{"formula": "rhombohedral Rh3 Te8", "sg": "R-3", "case": "geometry optimized at the r²SCAN level", "xc": "r2SCAN+SOC + Boltzmann transport with a constant mean free path", "remark": "the same calculation in r2SCAN missed its lab check; without dispersion, so weakly bound layers or chains may lie too far apart; so anisotropic that a polycrystal's value can lie far from the mean", "apparent charge-carrier density from the modulus of the mean Hall constant at 295 K [×10²² cm⁻³]": 0.358, "μ_Hall/ℓ (T = 295 K, MFP ℓ in nm) [cm²/Vs]": 4.48}
{"formula": "tetragonal Rh1 Sn2", "sg": "I4/mcm", "case": "geometry optimized at the r²SCAN level", "xc": "r2SCAN + Boltzmann transport with a constant mean free path", "remark": "this method missed its lab check; the bands' parts of the mean Hall coefficient nearly cancel, so unequal scattering could change even its sign", "apparent charge-carrier density from the modulus of the mean Hall constant at 295 K [×10²² cm⁻³]": 3.36, "μ_Hall/ℓ (T = 295 K, MFP ℓ in nm) [cm²/Vs]": 1.23}
{"formula": "tetragonal Cd1 La2 Rh2", "sg": "P4/mbm", "case": "geometry optimized at the r²SCAN level", "xc": "HSE06 + Boltzmann transport with a constant mean free path", "remark": "the same calculation in r2SCAN missed its lab check", "apparent charge-carrier density from the modulus of the mean Hall constant at 295 K [×10²² cm⁻³]": 1.84, "μ_Hall/ℓ (T = 295 K, MFP ℓ in nm) [cm²/Vs]": 1.53}
{"formula": "tetragonal B2 C1 La1 Ni2", "sg": "I4/mmm", "case": "geometry optimized at the r²SCAN level", "xc": "r2SCAN + Boltzmann transport with a constant mean free path", "remark": "this method missed its lab check", "apparent charge-carrier density from the modulus of the mean Hall constant at 295 K [×10²² cm⁻³]": 8.38, "μ_Hall/ℓ (T = 295 K, MFP ℓ in nm) [cm²/Vs]": 0.602}
{"formula": "Ba2N", "sg": "R-3m", "case": "r2SCAN structure", "xc": "HSE06 + Boltzmann transport with a constant mean free path", "remark": "the same calculation in r2SCAN missed its lab check; without dispersion, so weakly bound layers or chains may lie too far apart; so anisotropic that a polycrystal's value can lie far from the mean; numerically unsure, as it hardly conducts in one direction", "apparent charge-carrier density from the modulus of the mean Hall constant at 295 K [×10²² cm⁻³]": 1.17}
{"formula": "Ta3B4", "sg": "Immm", "case": "r2SCAN structure, axes a < b < c", "xc": "LAK + Boltzmann transport with a constant mean free path", "remark": "the same calculation in r2SCAN missed its lab check", "apparent charge-carrier density from the modulus of the mean Hall constant at 295 K [×10²² cm⁻³]": 4.37, "μ_Hall/ℓ (T = 295 K, MFP ℓ in nm) [cm²/Vs]": 1.33}
{"formula": "tetragonal BaNi2As2", "sg": "I4/mmm", "case": "r2SCAN structure", "xc": "r2SCAN+SOC + Boltzmann transport with a constant mean free path", "remark": "the same calculation in r2SCAN missed its lab check; so anisotropic that a polycrystal's value can lie far from the mean", "apparent charge-carrier density from the modulus of the mean Hall constant at 295 K [×10²² cm⁻³]": 13.3, "μ_Hall/ℓ (T = 295 K, MFP ℓ in nm) [cm²/Vs]": 0.401}
{"formula": "tetragonal Ge1 Li1", "sg": "I4_1/amd", "case": "geometry optimized at the r²SCAN level", "xc": "HSE06 + Boltzmann transport with a constant mean free path", "remark": "the same calculation in r2SCAN missed its lab check", "apparent charge-carrier density from the modulus of the mean Hall constant at 295 K [×10²² cm⁻³]": 1.21, "μ_Hall/ℓ (T = 295 K, MFP ℓ in nm) [cm²/Vs]": 2.73}
{"formula": "tetragonal B4 Lu1 Rh4", "sg": "P4_2/nmc", "case": "geometry optimized at the r²SCAN level", "xc": "HSE06 + Boltzmann transport with a constant mean free path", "remark": "the same calculation in r2SCAN missed its lab check", "apparent charge-carrier density from the modulus of the mean Hall constant at 295 K [×10²² cm⁻³]": 4.39, "μ_Hall/ℓ (T = 295 K, MFP ℓ in nm) [cm²/Vs]": 1.01}
{"formula": "Lu3SnC", "sg": "Pm-3m", "case": "r2SCAN structure", "xc": "LAK + Boltzmann transport with a constant mean free path", "remark": "the same calculation in r2SCAN missed its lab check", "apparent charge-carrier density from the modulus of the mean Hall constant at 295 K [×10²² cm⁻³]": 0.948, "μ_Hall/ℓ (T = 295 K, MFP ℓ in nm) [cm²/Vs]": 3.10}
{"formula": "orthorhombic Pb2 Y1", "sg": "Cmcm", "case": "r2SCAN-relaxed structure, c < a < b", "xc": "HSE06 + Boltzmann transport with a constant mean free path", "remark": "the same calculation in r2SCAN missed its lab check", "apparent charge-carrier density from the modulus of the mean Hall constant at 295 K [×10²² cm⁻³]": 18.7, "μ_Hall/ℓ (T = 295 K, MFP ℓ in nm) [cm²/Vs]": 0.220}
{"formula": "C15 ZrMo2", "case": "geometry optimized at the r²SCAN level", "xc": "r2SCAN+SOC + Boltzmann transport with a constant mean free path", "remark": "the same calculation in r2SCAN missed its lab check", "apparent charge-carrier density from the modulus of the mean Hall constant at 295 K [×10²² cm⁻³]": 31.1, "μ_Hall/ℓ (T = 295 K, MFP ℓ in nm) [cm²/Vs]": 0.167}
{"formula": "tetragonal Ca1 Ge2 Ru2", "sg": "I4/mmm", "case": "geometry optimized at the r²SCAN level", "xc": "PBEsol + Boltzmann transport with a constant mean free path", "remark": "the same calculation in r2SCAN missed its lab check; so anisotropic that a polycrystal's value can lie far from the mean", "apparent charge-carrier density from the modulus of the mean Hall constant at 295 K [×10²² cm⁻³]": 1.02, "μ_Hall/ℓ (T = 295 K, MFP ℓ in nm) [cm²/Vs]": 2.78}
{"formula": "hexagonal Lu5 Si3", "sg": "P6_3/mcm", "case": "geometry optimized at the r²SCAN level", "xc": "r2SCAN+SOC + Boltzmann transport with a constant mean free path", "remark": "the same calculation in r2SCAN missed its lab check", "apparent charge-carrier density from the modulus of the mean Hall constant at 295 K [×10²² cm⁻³]": 0.492, "μ_Hall/ℓ (T = 295 K, MFP ℓ in nm) [cm²/Vs]": 3.40}
{"formula": "fcc K", "case": "geometry optimized at the r²SCAN level", "xc": "r2SCAN + Boltzmann transport with a constant mean free path", "remark": "this method missed its lab check", "apparent charge-carrier density from the modulus of the mean Hall constant at 295 K [×10²² cm⁻³]": 1.30, "μ_Hall/ℓ (T = 295 K, MFP ℓ in nm) [cm²/Vs]": 2.09}
{"formula": "rhombohedral Pd3 Se2 Tl2", "sg": "R-3m", "case": "geometry optimized at the r²SCAN level", "xc": "r2SCAN + Boltzmann transport with a constant mean free path", "remark": "this method missed its lab check; the bands' parts of the mean Hall coefficient nearly cancel, so unequal scattering could change even its sign", "apparent charge-carrier density from the modulus of the mean Hall constant at 295 K [×10²² cm⁻³]": 5.93, "μ_Hall/ℓ (T = 295 K, MFP ℓ in nm) [cm²/Vs]": 0.466}
{"formula": "orthorhombic Ge1 Pt1 Sc1", "sg": "Pnma", "case": "r2SCAN-optimized geometry with lattice parameters b < a < c", "xc": "HSE06 + Boltzmann transport with a constant mean free path", "remark": "the same calculation in r2SCAN missed its lab check; so anisotropic that a polycrystal's value can lie far from the mean", "apparent charge-carrier density from the modulus of the mean Hall constant at 295 K [×10²² cm⁻³]": 2.31, "μ_Hall/ℓ (T = 295 K, MFP ℓ in nm) [cm²/Vs]": 1.49}
{"formula": "ThSi2-type YSi2", "case": "geometry optimized at the r²SCAN level", "xc": "PBEsol + Boltzmann transport with a constant mean free path", "remark": "the same calculation in r2SCAN missed its lab check", "apparent charge-carrier density from the modulus of the mean Hall constant at 295 K [×10²² cm⁻³]": 2.10, "μ_Hall/ℓ (T = 295 K, MFP ℓ in nm) [cm²/Vs]": 2.44}
{"formula": "hexagonal close-packed Pb", "case": "geometry optimized at the r²SCAN level", "xc": "r2SCAN + Boltzmann transport with a constant mean free path", "remark": "this method missed its lab check; the bands' parts of the mean Hall coefficient nearly cancel, so unequal scattering could change even its sign", "apparent charge-carrier density from the modulus of the mean Hall constant at 295 K [×10²² cm⁻³]": 23.0, "μ_Hall/ℓ (T = 295 K, MFP ℓ in nm) [cm²/Vs]": 0.317}
{"formula": "CsCl-type RuAl", "case": "geometry optimized at the r²SCAN level", "xc": "r2SCAN+SOC + Boltzmann transport with a constant mean free path", "remark": "the same calculation in r2SCAN missed its lab check", "apparent charge-carrier density from the modulus of the mean Hall constant at 295 K [×10²² cm⁻³]": 4.45, "μ_Hall/ℓ (T = 295 K, MFP ℓ in nm) [cm²/Vs]": 2.45}
{"formula": "orthorhombic Ge2 La1 Rh1", "sg": "Cmcm", "case": "r2SCAN-relaxed structure, c < a < b", "xc": "PBEsol + Boltzmann transport with a constant mean free path", "remark": "the same calculation in r2SCAN missed its lab check; so anisotropic that a polycrystal's value can lie far from the mean", "apparent charge-carrier density from the modulus of the mean Hall constant at 295 K [×10²² cm⁻³]": 3.13, "μ_Hall/ℓ (T = 295 K, MFP ℓ in nm) [cm²/Vs]": 1.36}
{"formula": "tetragonal La2 Mg1 Ni2", "sg": "P4/mbm", "case": "geometry optimized at the r²SCAN level", "xc": "r2SCAN+SOC + Boltzmann transport with a constant mean free path", "remark": "the same calculation in r2SCAN missed its lab check", "apparent charge-carrier density from the modulus of the mean Hall constant at 295 K [×10²² cm⁻³]": 5.61, "μ_Hall/ℓ (T = 295 K, MFP ℓ in nm) [cm²/Vs]": 0.630}
{"formula": "orthorhombic Mg5 Tl2", "sg": "Ibam", "case": "r2SCAN-relaxed structure, c < a < b", "xc": "PBEsol + Boltzmann transport with a constant mean free path", "remark": "the same calculation in r2SCAN missed its lab check", "apparent charge-carrier density from the modulus of the mean Hall constant at 295 K [×10²² cm⁻³]": 8.02, "μ_Hall/ℓ (T = 295 K, MFP ℓ in nm) [cm²/Vs]": 0.512}
{"formula": "tetragonal B2 C2 La1", "sg": "P4/mbm", "case": "geometry optimized at the r²SCAN level", "xc": "LAK + Boltzmann transport with a constant mean free path", "remark": "the same calculation in r2SCAN missed its lab check", "apparent charge-carrier density from the modulus of the mean Hall constant at 295 K [×10²² cm⁻³]": 1.94, "μ_Hall/ℓ (T = 295 K, MFP ℓ in nm) [cm²/Vs]": 1.84}